Relaxed structures from a DFT study of these cases:
- La on Si's site with added H near the interface of nitrided SiO2 on the polar faces of 4H-SiC
- La on Si's site near the interface of nitrided SiO2 on the polar faces of 4H-SiC

They can include metastable forms and reference structures, such as a clean host or a free molecule. Learned potentials proposed many of the starting structures, and made any amorphous part.

A periodic cell (C83H3LaN13O62Si121, charge +1), relaxed in r2SCAN:
283
Lattice="11.0972 0 0 -0.4268 11.089 0 -0.4669 -0.38 26.8402" pbc="T T T"
C 7.981 0.711 0.53
C 2.016 2.066 0.712
C 6.335 6.527 0.746
C 3.279 7.296 0.684
C 0.202 7.959 0.675
C 10.122 2.949 0.786
N 4.996 1.386 0.91
C 1.208 5.066 0.853
N 8.367 8.796 0.876
N 5.397 9.576 0.855
N 2.442 10.259 0.933
N 10.536 10.98 0.888
N 7.085 3.619 0.956
N 4.184 4.292 0.964
N 9.242 5.835 0.994
Si 7.096 10.017 1.236
Si 1.568 0.332 1.348
Si 9.722 1.145 1.293
Si 6.673 1.912 1.329
Si 3.748 2.596 1.347
Si 5.02 7.863 1.266
Si 1.986 8.56 1.319
Si 10.039 9.298 1.28
Si 4.131 10.767 1.345
Si 0.755 3.341 1.413
Si 8.767 4.146 1.411
Si 5.833 4.787 1.419
Si 2.937 5.524 1.413
Si -0.165 6.259 1.449
Si 8.041 7.087 1.39
C 1.569 0.386 3.239
C 9.675 1.143 3.201
C 6.701 1.866 3.223
C 3.705 2.6 3.248
C 4.985 7.782 3.188
C 1.985 8.506 3.22
C 10.117 9.248 3.199
C 7.12 10.037 3.17
C 4.134 10.742 3.237
C 0.736 3.344 3.282
C 8.82 4.099 3.281
C 5.847 4.84 3.288
C 2.875 5.573 3.283
C -0.127 6.297 3.301
C 7.971 7.067 3.267
Si 6.69 8.307 3.844
Si 3.703 9.014 3.847
Si 8.827 10.496 3.826
Si 6.27 0.15 3.857
Si 3.278 0.877 3.874
Si 0.292 1.613 3.867
Si 8.396 2.365 3.866
Si 5.421 3.1 3.876
Si 2.445 3.839 3.894
Si 10.535 4.573 3.9
Si 7.547 5.339 3.904
Si 4.574 6.073 3.891
Si 1.582 6.793 3.889
Si 9.681 7.545 3.885
Si 0.714 9.748 3.857
C 8.825 10.489 5.737
C 6.271 0.149 5.763
C 3.281 0.881 5.775
C 0.29 1.616 5.765
C 8.398 2.366 5.762
C 5.43 3.106 5.766
C 2.439 3.844 5.781
C 10.532 4.583 5.78
C 7.546 5.335 5.791
C 4.569 6.073 5.787
C 1.577 6.794 5.783
C 9.677 7.539 5.774
C 6.685 8.292 5.761
C 3.704 9.012 5.76
C 0.718 9.745 5.763
Si 1.572 0.38 6.383
Si 9.671 1.126 6.359
Si 6.697 1.871 6.394
Si 3.729 2.612 6.373
Si 0.719 3.353 6.371
Si 8.82 4.096 6.386
Si 5.843 4.834 6.404
Si 2.865 5.57 6.401
Si -0.138 6.311 6.391
Si 7.968 7.059 6.399
Si 4.985 7.795 6.405
Si 1.999 8.515 6.395
Si 10.104 9.258 6.376
Si 7.12 10.008 6.387
Si 4.14 10.739 6.386
C 9.662 1.127 8.235
C 3.744 2.619 8.247
C 0.712 3.362 8.248
C 1.575 0.377 8.296
C 6.692 1.874 8.297
C 8.815 4.1 8.27
C 5.839 4.834 8.304
C 2.866 5.568 8.296
C -0.143 6.318 8.283
C 7.969 7.054 8.303
C 4.982 7.789 8.311
C 1.995 8.508 8.29
C 10.102 9.252 8.264
C 7.119 10.004 8.296
C 4.144 10.739 8.283
Si 2.034 2.136 8.804
Si 10.085 2.85 8.837
Si 10.927 -0.108 8.861
Si 7.969 0.642 8.914
Si 4.983 1.375 8.916
Si 7.12 3.603 8.922
Si 4.138 4.334 8.93
Si 1.149 5.102 8.881
Si 9.255 5.816 8.918
Si 6.262 6.558 8.934
Si 3.277 7.288 8.947
Si 0.285 8.036 8.921
Si 8.402 8.778 8.921
Si 5.412 9.508 8.941
Si 2.449 10.22 8.916
C 2.098 2.316 10.603
C 10.748 -0.152 10.694
C 10.083 2.846 10.706
C 7.94 0.648 10.83
C 4.971 1.372 10.84
C 7.129 3.606 10.829
C 1.147 5.136 10.774
C 9.261 5.811 10.831
C 6.265 6.556 10.841
C 0.277 8.036 10.849
C 8.39 8.769 10.836
C 2.562 10.101 10.759
C 4.154 4.351 10.862
C 3.279 7.258 10.872
C 5.43 9.488 10.864
Si 0.707 3.379 11.173
Si 9.644 1.167 11.414
Si 8.853 4.077 11.431
Si 7.976 7.044 11.447
Si 6.677 1.89 11.451
Si 3.732 2.635 11.473
Si 5.87 4.837 11.484
Si 2.84 5.547 11.499
Si -0.14 6.304 11.487
Si 4.98 7.76 11.504
Si 1.989 8.481 11.489
Si 10.088 9.253 11.466
Si 7.119 10.007 11.469
Si 4.158 10.723 11.48
La 1.529 0.475 11.91
C 0.748 3.239 12.925
C 9.752 1.171 13.342
C 6.683 1.893 13.327
C 7.995 7.068 13.316
C 3.658 2.592 13.44
C 8.9 4.059 13.355
C 5.895 4.84 13.396
C 2.816 5.52 13.435
C -0.134 6.263 13.437
C 4.959 7.736 13.432
C 1.945 8.532 13.411
C 10.139 9.336 13.418
C 7.108 10.022 13.364
C 4.09 10.739 13.427
Si 8.415 2.366 13.93
Si 2.208 3.767 13.926
Si -0.383 4.408 13.893
Si 7.653 5.336 13.936
Si 6.26 0.178 13.99
Si 5.437 3.14 14.024
Si 9.674 7.586 13.987
Si 6.693 8.273 13.992
Si 3.67 8.984 13.982
Si 8.812 10.558 13.966
Si 4.548 5.974 14.068
Si 1.55 6.734 14.111
Si 0.304 1.896 14.181
C 1.541 0.467 14.29
Si 3.359 0.915 14.29
Si 0.698 9.716 14.307
C 0.701 3.46 15.255
H 6.709 8.266 15.473
O 8.463 2.195 15.569
O 7.925 5.437 15.552
O 3.466 8.893 15.605
O 8.632 10.739 15.606
N 6.392 0.432 15.73
O 4.543 5.686 15.705
N 9.506 7.744 15.702
N 5.47 3.147 15.78
O 3.792 1.018 15.852
N 1.612 6.718 15.896
N 0.741 9.3 15.988
Si 8.015 0.76 16.227
H 0.685 3.494 16.341
Si 5.235 1.531 16.408
Si 2.159 8.322 16.387
Si 8.964 6.288 16.457
O 10.319 5.395 16.732
Si 5.023 4.522 16.758
Si 10.448 8.689 16.815
Si 0.587 6.174 17.227
O 6.11 5.201 17.749
O 7.997 0.888 17.801
O 3.912 3.921 17.817
O 8.216 6.771 17.77
O -0.002 7.583 17.814
O 2.659 8.233 17.892
O 9.717 9.622 17.907
O 5.125 1.625 18.02
O 1.154 5.572 18.641
Si 6.872 6.37 18.562
O 5.963 7.703 18.699
O 0.322 0.6 18.797
Si 4.05 2.61 18.785
O 2.614 1.884 18.901
Si 7.651 0.416 19.308
O 2.074 10.326 19.296
O 6.067 10.358 19.331
Si 10.022 10.461 19.256
Si 2.505 8.774 19.4
Si 1.777 0.67 19.521
O 9.041 -0.18 19.84
Si 5.567 8.859 19.767
O 7.435 5.826 19.962
O 3.98 8.788 20.048
O 10.147 6.203 20.141
Si 0.689 6.321 20.058
O 1.462 7.771 20.138
O 7.401 1.763 20.154
O 4.583 2.899 20.266
O -0.36 9.79 20.58
Si 8.803 5.531 20.782
O 8.921 3.905 20.892
O 1.492 0.818 21.123
O 6.289 8.456 21.145
Si 7.91 2.726 21.37
O 1.192 5.586 21.414
Si 5.113 2.652 21.773
Si 0.241 10.677 21.827
O 6.541 3.403 21.935
O 5.412 1.096 22.14
O 8.57 6.168 22.236
O 7.629 10.43 22.178
O 8.645 1.849 22.516
Si 6.628 9.218 22.515
O 10.561 0.103 22.748
O 3.976 3.141 22.79
O 1.273 9.903 22.806
Si 9.001 0.346 23.007
Si 1.287 5.771 23.015
O 5.306 9.823 23.211
O 2.341 6.923 23.434
Si 5.277 0.247 23.515
Si 7.72 6.625 23.51
O 7.326 8.178 23.49
O 1.817 4.38 23.614
O 6.388 5.715 23.661
O -0.111 6.142 23.724
O 3.723 0.229 23.88
Si 3.181 3.673 24.079
Si 2.04 10.361 24.166
O 8.661 0.026 24.577
O 6.157 0.865 24.748
O 4.582 7.328 24.691
O 4.2 4.691 24.814
Si 5.294 5.875 24.829
O 8.624 6.536 24.825
Si 2.984 7.526 24.782
O 2.569 9.06 24.939
O 1.501 0.133 25.125
O 2.657 2.529 25.094
Si 10.12 6.059 25.089
O -0.056 2.164 25.198
O 8.264 2.381 25.338
Si 7.61 0.872 25.495
O 9.985 4.476 25.452
Si 1.416 1.654 25.678
Si 9.732 2.919 25.806
O 2.517 6.701 26.11
O -0.288 7.155 26.108
O 6.141 5.887 26.199
H 0.788 4.69 26.603

A periodic cell (C83H3LaN13O62Si121, charge +2, net moment 1 μB), relaxed in r2SCAN:
283
Lattice="11.0972 0 0 -0.4268 11.089 0 -0.4669 -0.38 26.8402" pbc="T T T"
C 7.977 0.718 0.54
C 2.012 2.073 0.722
C 6.327 6.534 0.747
C 3.273 7.298 0.679
C 0.199 7.963 0.668
C 10.118 2.957 0.795
N 4.991 1.398 0.921
C 1.203 5.071 0.864
N 8.362 8.806 0.879
N 5.391 9.587 0.863
N 2.436 10.27 0.944
N 10.532 10.991 0.899
N 7.081 3.628 0.966
N 4.178 4.299 0.975
N 9.237 5.842 0.997
Si 7.091 10.028 1.239
Si 9.718 1.155 1.302
Si 6.668 1.923 1.336
Si 5.012 7.87 1.262
Si 1.981 8.568 1.312
Si 10.035 9.306 1.276
Si 1.563 0.343 1.359
Si 3.742 2.605 1.357
Si 0.75 3.347 1.423
Si 8.764 4.155 1.416
Si 5.827 4.795 1.427
Si 2.931 5.529 1.419
Si -0.171 6.266 1.448
Si 8.035 7.095 1.386
Si 4.125 10.779 1.351
C 9.671 1.158 3.216
C 6.692 1.882 3.236
C 4.979 7.793 3.188
C 1.978 8.517 3.222
C 10.114 9.26 3.202
C 7.116 10.051 3.174
C 4.127 10.758 3.248
C 1.564 0.4 3.256
C 3.695 2.611 3.264
C 0.73 3.353 3.299
C 8.816 4.112 3.291
C 5.838 4.847 3.301
C 2.868 5.58 3.293
C -0.135 6.307 3.305
C 7.964 7.079 3.266
Si 6.685 8.321 3.838
Si 3.698 9.027 3.842
Si 8.823 10.509 3.827
Si 6.266 0.165 3.858
Si 3.27 0.892 3.889
Si 0.288 1.625 3.885
Si 8.388 2.379 3.873
Si 5.405 3.11 3.895
Si 2.437 3.848 3.91
Si 10.531 4.583 3.909
Si 7.539 5.352 3.903
Si 4.567 6.085 3.892
Si 1.575 6.804 3.886
Si 9.674 7.558 3.881
Si 0.709 9.764 3.863
C 8.823 10.51 5.742
C 6.271 0.169 5.765
C 3.272 0.897 5.803
C 0.288 1.633 5.798
C 8.388 2.385 5.772
C 5.399 3.116 5.804
C 2.426 3.855 5.81
C 10.529 4.595 5.801
C 7.534 5.353 5.792
C 4.561 6.089 5.792
C 1.57 6.808 5.783
C 9.67 7.56 5.772
C 6.681 8.312 5.757
C 3.7 9.03 5.758
C 0.715 9.769 5.78
Si 1.571 0.403 6.422
Si 9.663 1.146 6.37
Si 6.687 1.89 6.401
Si 3.694 2.619 6.43
Si 0.713 3.365 6.404
Si 8.807 4.117 6.383
Si 5.832 4.85 6.407
Si 2.858 5.586 6.4
Si -0.148 6.334 6.383
Si 7.961 7.078 6.391
Si 4.983 7.813 6.393
Si 1.995 8.529 6.377
Si 10.099 9.28 6.377
Si 7.119 10.027 6.381
Si 4.145 10.756 6.376
C 9.656 1.157 8.25
C 6.68 1.9 8.307
C 0.697 3.385 8.316
C 8.797 4.135 8.268
C 5.827 4.85 8.309
C 2.86 5.584 8.301
C -0.156 6.353 8.276
C 7.961 7.078 8.297
C 4.985 7.81 8.301
C 1.996 8.517 8.273
C 10.099 9.28 8.266
C 7.124 10.028 8.291
C 4.163 10.76 8.274
C 1.574 0.402 8.383
C 3.681 2.622 8.356
Si 10.044 2.886 8.838
Si 10.904 -0.088 8.906
Si 7.961 0.666 8.918
Si 4.982 1.39 8.936
Si 7.113 3.629 8.927
Si 4.134 4.352 8.949
Si 1.134 5.158 8.871
Si 9.243 5.848 8.908
Si 6.259 6.576 8.925
Si 3.286 7.304 8.92
Si 0.279 8.07 8.91
Si 8.401 8.802 8.915
Si 5.43 9.524 8.927
Si 2.481 10.217 8.861
Si 1.965 2.158 8.983
C 10.715 -0.115 10.712
C 10.023 2.908 10.713
C 2.779 9.936 10.687
C 7.935 0.685 10.825
C 7.131 3.641 10.846
C 1.118 5.252 10.773
C 9.253 5.86 10.831
C 6.271 6.573 10.829
C 3.311 7.252 10.837
C 0.28 8.106 10.847
C 8.388 8.781 10.825
C 4.99 1.382 10.853
C 2.057 2.419 10.923
C 4.181 4.371 10.861
C 5.47 9.492 10.854
Si 0.568 3.569 11.08
Si 9.65 1.18 11.391
Si 7.959 7.085 11.423
Si 10.054 9.318 11.442
Si 6.703 1.917 11.462
Si 3.808 2.67 11.513
Si 8.84 4.144 11.456
Si 5.869 4.87 11.469
Si 2.861 5.559 11.452
Si -0.171 6.386 11.488
Si 5.001 7.768 11.491
Si 2.017 8.407 11.488
Si 7.151 10.038 11.459
Si 4.263 10.738 11.512
La 1.671 0.212 11.775
C 1.328 2.722 12.398
C 9.775 1.216 13.291
C 6.75 1.92 13.337
C 7.984 7.109 13.289
C 8.924 4.134 13.424
C 5.894 4.854 13.374
C 2.818 5.513 13.351
C -0.152 6.342 13.446
C 4.965 7.738 13.418
C 1.973 8.533 13.39
C 10.156 9.385 13.4
C 7.139 10.051 13.356
C 4.137 10.742 13.43
C 3.8 2.592 13.458
Si 2.308 3.711 13.666
Si 0.419 1.776 13.859
Si 8.473 2.398 13.948
Si 7.598 5.393 13.896
Si 9.641 7.678 13.95
Si 8.846 10.604 13.949
Si 6.309 0.203 13.996
Si 5.509 3.148 14.047
Si 4.545 5.966 14.047
Si 1.576 6.74 14.043
Si 6.691 8.308 13.979
Si 3.697 8.991 13.968
C 1.588 0.425 14.232
Si 3.369 0.909 14.287
Si 10.512 4.722 14.296
Si 0.717 9.745 14.319
C 0.726 3.439 14.74
O 7.788 5.506 15.523
H 6.686 8.299 15.459
O 8.534 2.22 15.586
O 3.472 8.887 15.59
O 8.685 10.769 15.592
N 6.449 0.449 15.73
O 4.514 5.651 15.678
N 9.398 7.803 15.664
O 3.843 1.021 15.841
N 5.537 3.153 15.796
H 0.814 3.344 15.826
N 1.667 6.656 15.818
N 0.73 9.206 15.972
Si 8.07 0.779 16.234
O 10.339 5.333 16.151
Si 2.169 8.277 16.337
Si 5.279 1.533 16.407
Si 8.894 6.326 16.351
Si 5.018 4.507 16.754
Si 10.429 8.637 16.786
Si 0.617 6.075 17.064
O 6.083 5.212 17.747
O -0.15 7.362 17.664
O 8.05 0.879 17.807
O 3.907 3.879 17.8
O 8.351 6.533 17.81
O 2.612 8.126 17.844
O 9.767 9.517 17.948
O 5.168 1.613 18.017
O 1.037 5.428 18.506
Si 6.923 6.312 18.568
O 6.128 7.717 18.642
O 0.349 0.52 18.797
Si 4.064 2.567 18.777
O 2.648 1.798 18.877
Si 7.671 0.379 19.302
O 2.101 10.235 19.292
O 6.068 10.338 19.297
Si 10.046 10.396 19.282
Si 2.517 8.679 19.353
Si 1.811 0.59 19.514
Si 5.613 8.823 19.721
O 9.049 -0.253 19.828
O 4.017 8.653 19.939
O 7.412 5.775 19.991
Si 0.653 6.215 19.982
O 1.435 7.66 20.019
O 10.123 6.125 20.102
O 7.418 1.712 20.163
O 4.577 2.872 20.261
O -0.342 9.735 20.608
Si 8.792 5.471 20.795
O 8.921 3.851 20.893
O 1.531 0.754 21.112
O 6.293 8.445 21.122
Si 7.908 2.677 21.382
O 1.179 5.533 21.362
Si 5.107 2.617 21.77
Si 0.26 10.642 21.844
O 6.539 3.363 21.928
O 5.4 1.06 22.133
O 8.582 6.122 22.241
O 7.649 10.396 22.188
O 8.642 1.815 22.535
Si 6.632 9.192 22.504
O 10.575 0.092 22.745
O 3.975 3.108 22.787
O 1.281 9.873 22.831
Si 9.014 0.315 23.023
Si 1.281 5.74 22.974
O 5.311 9.796 23.2
O 2.329 6.896 23.408
Si 5.281 0.218 23.516
Si 7.723 6.589 23.511
O 7.32 8.138 23.468
O 1.818 4.351 23.573
O 6.396 5.675 23.669
O -0.109 6.114 23.702
O 3.733 0.195 23.906
Si 3.175 3.652 24.068
Si 2.044 10.336 24.193
O 8.675 0.007 24.593
O 6.17 0.842 24.74
O 4.571 7.299 24.659
O 4.193 4.668 24.805
Si 5.288 5.852 24.823
O 8.634 6.524 24.822
Si 2.972 7.49 24.766
O 2.556 9.021 24.955
O 1.505 0.118 25.145
O 2.647 2.519 25.093
Si 10.132 6.05 25.077
O -0.062 2.146 25.207
O 8.266 2.373 25.342
Si 7.616 0.863 25.498
O 9.995 4.469 25.455
Si 1.413 1.644 25.686
Si 9.732 2.914 25.81
O 2.523 6.669 26.107
O -0.282 7.15 26.1
O 6.124 5.882 26.201
H 0.785 4.689 26.614

A periodic cell (C83H3LaN13O62Si121, charge +2, net moment 1 μB), relaxed in r2SCAN:
283
Lattice="11.0972 0 0 -0.4268 11.089 0 -0.4669 -0.38 26.8402" pbc="T T T"
C 7.979 0.712 0.529
C 2.013 2.067 0.711
C 6.333 6.528 0.743
C 3.276 7.296 0.68
C 0.201 7.959 0.673
C 10.12 2.95 0.784
N 4.994 1.387 0.91
C 1.206 5.067 0.853
N 8.366 8.797 0.877
N 5.396 9.578 0.855
N 2.44 10.261 0.935
N 10.534 10.981 0.888
N 7.083 3.619 0.957
N 4.182 4.293 0.965
N 9.24 5.836 0.997
Si 7.095 10.02 1.23
Si 1.565 0.335 1.342
Si 9.719 1.147 1.288
Si 6.671 1.912 1.324
Si 3.745 2.597 1.341
Si 5.018 7.865 1.26
Si 1.984 8.563 1.315
Si 10.037 9.3 1.275
Si 4.129 10.769 1.34
Si 0.753 3.341 1.409
Si 8.766 4.146 1.407
Si 5.831 4.788 1.415
Si 2.935 5.524 1.409
Si -0.167 6.259 1.445
Si 8.04 7.088 1.387
C 1.567 0.387 3.239
C 9.673 1.144 3.201
C 6.7 1.867 3.222
C 3.703 2.601 3.247
C 4.983 7.783 3.185
C 1.983 8.507 3.22
C 10.116 9.248 3.199
C 7.118 10.038 3.17
C 4.133 10.744 3.237
C 0.734 3.344 3.282
C 8.818 4.1 3.281
C 5.845 4.841 3.288
C 2.872 5.574 3.282
C -0.13 6.298 3.301
C 7.969 7.068 3.267
Si 6.688 8.309 3.839
Si 3.702 9.016 3.841
Si 8.825 10.497 3.821
Si 6.268 0.152 3.852
Si 3.276 0.879 3.867
Si 0.289 1.614 3.861
Si 8.394 2.366 3.861
Si 5.42 3.101 3.869
Si 2.443 3.84 3.888
Si 10.532 4.573 3.894
Si 7.545 5.34 3.899
Si 4.572 6.074 3.885
Si 1.58 6.794 3.884
Si 9.679 7.546 3.881
Si 0.711 9.75 3.851
C 8.823 10.489 5.737
C 6.27 0.15 5.764
C 3.279 0.882 5.775
C 0.288 1.617 5.766
C 8.396 2.366 5.762
C 5.429 3.107 5.764
C 2.437 3.845 5.78
C 10.529 4.584 5.78
C 7.544 5.336 5.789
C 4.567 6.074 5.786
C 1.574 6.795 5.784
C 9.675 7.541 5.774
C 6.683 8.293 5.761
C 3.701 9.013 5.76
C 0.716 9.747 5.765
Si 1.57 0.383 6.373
Si 9.669 1.125 6.356
Si 6.696 1.872 6.388
Si 3.73 2.615 6.363
Si 0.716 3.355 6.362
Si 8.818 4.096 6.381
Si 5.842 4.835 6.397
Si 2.863 5.571 6.394
Si -0.142 6.312 6.386
Si 7.966 7.059 6.394
Si 4.984 7.794 6.398
Si 1.996 8.516 6.385
Si 10.1 9.258 6.374
Si 7.118 10.008 6.383
Si 4.138 10.74 6.375
C 9.661 1.126 8.237
C 3.748 2.622 8.244
C 0.708 3.365 8.246
C 1.569 0.381 8.306
C 6.691 1.875 8.297
C 8.813 4.1 8.269
C 5.839 4.835 8.302
C 2.863 5.568 8.294
C -0.146 6.318 8.282
C 7.966 7.053 8.302
C 4.98 7.789 8.31
C 1.992 8.507 8.293
C 10.1 9.252 8.268
C 7.116 10.004 8.296
C 4.145 10.741 8.286
Si 2.036 2.148 8.786
Si 10.08 2.849 8.833
Si 10.915 -0.111 8.872
Si 7.967 0.641 8.912
Si 4.986 1.379 8.912
Si 7.118 3.604 8.918
Si 4.14 4.338 8.923
Si 1.146 5.104 8.876
Si 9.251 5.816 8.914
Si 6.261 6.557 8.931
Si 3.278 7.285 8.94
Si 0.276 8.033 8.919
Si 8.398 8.776 8.92
Si 5.414 9.505 8.934
Si 2.446 10.222 8.881
C 2.113 2.37 10.587
C 10.749 -0.15 10.705
C 10.076 2.843 10.705
C 7.932 0.649 10.832
C 4.969 1.377 10.843
C 7.125 3.606 10.829
C 1.143 5.141 10.774
C 9.255 5.809 10.831
C 6.261 6.555 10.841
C 8.381 8.764 10.836
C 2.63 10.03 10.754
C 4.154 4.359 10.859
C 3.277 7.259 10.869
C 0.266 8.034 10.851
C 5.422 9.485 10.861
Si 0.688 3.393 11.17
Si 9.638 1.157 11.408
Si 8.848 4.075 11.43
Si 7.971 7.042 11.447
Si 6.68 1.893 11.454
Si 3.748 2.649 11.485
Si 5.872 4.838 11.487
Si 2.834 5.543 11.503
Si -0.152 6.3 11.491
Si 4.98 7.754 11.509
Si 1.965 8.439 11.516
Si 10.076 9.261 11.465
Si 7.12 10.009 11.472
Si 4.196 10.741 11.512
La 1.538 0.512 11.87
C 0.756 3.219 12.919
C 9.754 1.162 13.341
C 6.685 1.89 13.329
C 7.993 7.063 13.316
C 3.663 2.589 13.439
C 8.901 4.052 13.354
C 5.896 4.836 13.397
C 2.815 5.511 13.437
C -0.134 6.251 13.439
C 4.958 7.731 13.434
C 1.946 8.518 13.413
C 10.136 9.328 13.414
C 7.108 10.017 13.366
C 4.099 10.734 13.432
Si 8.415 2.36 13.934
Si 2.212 3.757 13.928
Si -0.388 4.396 13.894
Si 7.655 5.332 13.941
Si 6.272 0.177 14.004
Si 5.446 3.139 14.035
Si 9.669 7.578 13.99
Si 6.693 8.266 13.998
Si 3.674 8.976 13.986
Si 8.811 10.55 13.971
Si 4.549 5.967 14.075
Si 1.548 6.72 14.123
Si 0.29 1.884 14.177
C 1.553 0.449 14.283
Si 3.378 0.914 14.286
Si 0.692 9.69 14.29
C 0.71 3.439 15.253
H 6.706 8.261 15.478
O 8.47 2.189 15.569
O 7.933 5.431 15.552
O 3.463 8.901 15.604
O 8.632 10.736 15.608
N 6.394 0.432 15.737
O 4.539 5.681 15.706
N 9.504 7.745 15.7
O 3.792 1.017 15.848
N 5.471 3.146 15.784
N 1.615 6.723 15.898
N 0.737 9.306 15.975
Si 8.019 0.758 16.239
H 0.692 3.472 16.339
Si 5.235 1.53 16.419
Si 2.159 8.328 16.394
Si 8.969 6.284 16.461
O 10.332 5.395 16.716
Si 5.025 4.523 16.77
Si 10.441 8.695 16.816
Si 0.59 6.177 17.236
O 6.115 5.207 17.747
O 7.999 0.892 17.808
O 3.913 3.92 17.82
O 8.224 6.767 17.773
O -0.001 7.591 17.806
O 2.656 8.242 17.895
O 9.718 9.632 17.902
O 5.12 1.623 18.025
O 1.156 5.576 18.644
Si 6.877 6.374 18.57
O 5.972 7.709 18.696
O 0.327 0.6 18.797
Si 4.049 2.612 18.798
O 2.614 1.888 18.907
Si 7.652 0.417 19.32
O 2.08 10.331 19.3
O 6.067 10.361 19.331
Si 10.026 10.464 19.261
Si 2.508 8.779 19.409
Si 1.778 0.672 19.531
O 9.043 -0.182 19.842
Si 5.573 8.861 19.769
O 7.438 5.828 19.966
O 3.985 8.785 20.047
O 10.151 6.205 20.14
Si 0.692 6.322 20.068
O 1.463 7.772 20.137
O 7.406 1.767 20.16
O 4.59 2.906 20.272
O -0.355 9.788 20.579
Si 8.808 5.533 20.788
O 8.925 3.909 20.895
O 1.491 0.816 21.13
O 6.295 8.457 21.145
Si 7.916 2.73 21.377
O 1.197 5.585 21.419
Si 5.118 2.655 21.78
Si 0.242 10.671 21.832
O 6.547 3.404 21.943
O 5.412 1.097 22.141
O 8.575 6.173 22.24
O 7.621 10.44 22.179
O 8.655 1.853 22.52
Si 6.627 9.222 22.517
O 10.559 0.093 22.751
O 3.979 3.144 22.796
O 1.275 9.898 22.808
Si 9.002 0.347 23.009
Si 1.292 5.772 23.02
O 5.301 9.821 23.21
O 2.347 6.924 23.436
Si 5.274 0.246 23.514
Si 7.722 6.632 23.511
O 7.331 8.187 23.492
O 1.819 4.381 23.622
O 6.388 5.724 23.661
O -0.107 6.145 23.726
O 3.721 0.23 23.881
Si 3.184 3.675 24.084
Si 2.04 10.36 24.168
O 8.662 0.028 24.579
O 6.154 0.864 24.749
O 4.584 7.331 24.708
O 4.203 4.693 24.822
Si 5.296 5.877 24.83
O 8.625 6.541 24.829
Si 2.986 7.529 24.783
O 2.567 9.061 24.947
O 1.499 0.133 25.127
O 2.66 2.53 25.1
Si 10.12 6.062 25.086
O -0.057 2.167 25.197
O 8.26 2.385 25.339
Si 7.608 0.874 25.49
O 9.984 4.48 25.456
Si 1.416 1.655 25.673
Si 9.73 2.921 25.801
O 2.511 6.701 26.112
O -0.287 7.157 26.11
O 6.147 5.885 26.201
H 0.786 4.689 26.603
